Calculated properties

According to PBEsol, TaHfScO6 [P42nm, #102] (uniaxial [100] strain of +3%) has a lowest zone-centre optic mode frequency (negative when imaginary) of 59.72 cm^-1, a mean electronic dielectric constant ε∞ of 5.135 and an isotropically averaged refractive index n(λ → ∞) of 2.266.
At the TM level, Y3AsTe2 [P-3m1, #164] (ε_biax = +0.75% in the (0001) plane) shows a mean density of states in a window of roughly ±0.2 eV centred on EF of 0.449 states/eV per atom, an energy difference ΔE with respect to the unstrained lattice of 0.887 meV per atom and an average in-plane normal stress (+ tensile, − compressive) of 0.687 GPa.
According to r2SCAN, zincblende HgTe (uniaxial [111] strain of +1%) has a lowest zone-centre optic mode frequency (negative when imaginary) of 99.21 cm^-1.
According to WC, Cu2Ge [P-62m] has a mean density of states in a window of roughly ±0.2 eV centred on EF of 0.300 states/eV per atom.
At the r2SCAN level, Pd3Pt6ScY2 [C2/m, #12] shows a lowest zone-centre optic mode frequency (negative when imaginary) of 71.85 cm^-1.
At the vdW-DF2 level, ordered In0.6Al0.4As0.2Sb0.8 [R3m, #160] (ε_biax = +2% in the (10-10) plane) shows an atomic volume of 36.2 Å3/atom.
At the r2SCAN level, ordered Mg0.25Zn0.75Se [Pmm2, #25] (remark: without LO-TO splitting) shows a highest-frequency Γ mode without LO–TO splitting of 306 cm^-1.
At the PBEsol level, ordered V3W0.5Mo0.5 [P4/mmm, #123] (remark: without LO-TO splitting) shows a highest-frequency Γ mode without LO–TO splitting of 292 cm^-1.